{"formula": "gaseous Al(nBu)Cl2", "case": "name: butyldichloroaluminium", "xc": "G0W0@ωB97X-D3(BJ)//ωB97X-D3(BJ)", "remark": "not checked against measurements", "ionization energy of occupied level 14, counted from the highest, degenerate levels grouped [eV]": 24.6, "ionization energy of occupied level 15, counted from the highest, degenerate levels grouped [eV]": 25.0, "ionization energy of occupied level 16, counted from the highest, degenerate levels grouped [eV]": 25.6}
{"formula": "gaseous SnF(dmamp)", "case": "name: (1-dimethylamino-2-methyl-2-propoxo)fluorotin", "xc": "G0W0@ωB97X-D3(BJ)//ωB97X-D3(BJ)", "remark": "not checked against measurements", "ionization energy of occupied level 14, counted from the highest, degenerate levels grouped [eV]": 15.3, "ionization energy of occupied level 15, counted from the highest, degenerate levels grouped [eV]": 16.8, "ionization energy of occupied level 16, counted from the highest, degenerate levels grouped [eV]": 17.4, "ionization energy of occupied level 17, counted from the highest, degenerate levels grouped [eV]": 18.2, "ionization energy of occupied level 18, counted from the highest, degenerate levels grouped [eV]": 20.5, "ionization energy of occupied level 19, counted from the highest, degenerate levels grouped [eV]": 22.2}
{"formula": "gaseous GaBr3(thf)", "case": "name: tribromo(tetrahydrofuran)gallium", "xc": "G0W0@ωB97X-D3(BJ)//ωB97X-D3(BJ)", "remark": "not checked against measurements", "ionization energy of occupied level 14, counted from the highest, degenerate levels grouped [eV]": 16.4, "ionization energy of occupied level 15, counted from the highest, degenerate levels grouped [eV]": 18.3, "ionization energy of occupied level 16, counted from the highest, degenerate levels grouped [eV]": 18.6, "ionization energy of occupied level 17, counted from the highest, degenerate levels grouped [eV]": 21.0, "ionization energy of occupied level 18, counted from the highest, degenerate levels grouped [eV]": 21.1, "ionization energy of occupied level 19, counted from the highest, degenerate levels grouped [eV]": 23.3}
{"formula": "gaseous ZnMe(NMe2)", "case": "name: (dimethylamido)(methyl)zinc", "xc": "G0W0@ωB97X-D3(BJ)//ωB97X-D3(BJ)", "remark": "not checked against measurements", "ionization energy of occupied level 14, counted from the highest, degenerate levels grouped [eV]": 21.8, "ionization energy of occupied level 15, counted from the highest, degenerate levels grouped [eV]": 22.5, "ionization energy of occupied level 16, counted from the highest, degenerate levels grouped [eV]": 26.9}
{"formula": "gaseous MgCp(SiMe3)", "case": "name: (cyclopentadienyl)(trimethylsilyl)magnesium", "xc": "G0W0@ωB97X-D3(BJ)//ωB97X-D3(BJ)", "remark": "not checked against measurements", "ionization energy of occupied level 14, counted from the highest, degenerate levels grouped [eV]": 27.0}
{"formula": "gaseous BCl2(OEt)", "case": "name: dichloro(ethoxy)borane", "xc": "G0W0@ωB97X-D3(BJ)//ωB97X-D3(BJ)", "remark": "not checked against measurements", "ionization energy of occupied level 14, counted from the highest, degenerate levels grouped [eV]": 21.6, "ionization energy of occupied level 15, counted from the highest, degenerate levels grouped [eV]": 25.0, "ionization energy of occupied level 16, counted from the highest, degenerate levels grouped [eV]": 25.4, "ionization energy of occupied level 17, counted from the highest, degenerate levels grouped [eV]": 26.2, "ionization energy of occupied level 18, counted from the highest, degenerate levels grouped [eV]": 32.6}
{"formula": "gaseous SiMe3(CH2tBu)", "case": "name: trimethyl(neopentyl)silane", "xc": "G0W0@ωB97X-D3(BJ)//ωB97X-D3(BJ)", "remark": "not checked against measurements", "ionization energy of occupied level 14, counted from the highest, degenerate levels grouped [eV]": 21.8, "ionization energy of occupied level 15, counted from the highest, degenerate levels grouped [eV]": 22.2, "ionization energy of occupied level 16, counted from the highest, degenerate levels grouped [eV]": 23.0, "ionization energy of occupied level 17, counted from the highest, degenerate levels grouped [eV]": 25.6}
{"formula": "gaseous In(CH2SiMe3)Cl2", "case": "name: dichloro(trimethylsilylmethyl)indium", "xc": "G0W0@ωB97X-D3(BJ)//ωB97X-D3(BJ)", "remark": "not checked against measurements", "ionization energy of occupied level 14, counted from the highest, degenerate levels grouped [eV]": 23.5, "ionization energy of occupied level 15, counted from the highest, degenerate levels grouped [eV]": 23.5, "ionization energy of occupied level 16, counted from the highest, degenerate levels grouped [eV]": 24.1, "ionization energy of occupied level 17, counted from the highest, degenerate levels grouped [eV]": 25.4, "ionization energy of occupied level 18, counted from the highest, degenerate levels grouped [eV]": 25.4, "ionization energy of occupied level 19, counted from the highest, degenerate levels grouped [eV]": 25.6}
{"formula": "gaseous Zn(tBu)2", "case": "name: bis(tert-butyl)zinc", "xc": "G0W0@ωB97X-D3(BJ)//ωB97X-D3(BJ)", "remark": "not checked against measurements", "ionization energy of occupied level 14, counted from the highest, degenerate levels grouped [eV]": 17.7, "ionization energy of occupied level 15, counted from the highest, degenerate levels grouped [eV]": 18.1, "ionization energy of occupied level 16, counted from the highest, degenerate levels grouped [eV]": 22.0, "ionization energy of occupied level 17, counted from the highest, degenerate levels grouped [eV]": 24.8}